{"formula": "RuRh", "sg": "No. 10", "case": "(010)-plane biaxial strain: +2.25%, cell clamped out of plane", "xc": "rev-vdW-DF2", "DOS at E_F [states/eV per atom]": 1.198}